First-principles data

crystal, system, theory, total intrinsic atomic orbital charge on the outer waters [e]
[Y(SO₄)₂(H₂O)₆]- in aqueous media, "square antiprismatic, singlet, ligand bound by 2 sulfuryl O; ligand, in any protonation state: sulfate", ωB97M-V/SMD//B3LYP-D4 with 12 explicit outer waters, -0.09
[WF₂(OH)₃(H₂O)]- in aqueous media, "octahedral, triplet", ωB97M-V/SMD//B3LYP-D4 with 12 explicit outer waters, -0.22
[Ta(C₃H₂O₄)(C₃H₃O₄)(OH)₃]- in aqueous media, "octahedral, singlet, ligand bound by 3 carboxyl O, protonated at carboxyl O; ligand, in any protonation state: malonate", ωB97M-V/SMD//B3LYP-D4 with 12 explicit outer waters, -0.16
[CeCl₂(OH)(H₂O)₄]⁺(aq), "pentagonal bipyramidal, singlet", ωB97M-V/SMD//B3LYP-D4 with 12 explicit outer waters, 0.47